DFT results

| crystal | system | method | remark | ionization potential [eV] |
|---|---|---|---|---|
| InTe | sheet, two layers, turned 180°, Te over Te | hybrid DFT (HSE06) | - | 5.59 |
| InGaS2 | free-standing 2D crystal, two layers, parallel, S over S | PBE+D3 | doubtful | 6.40 |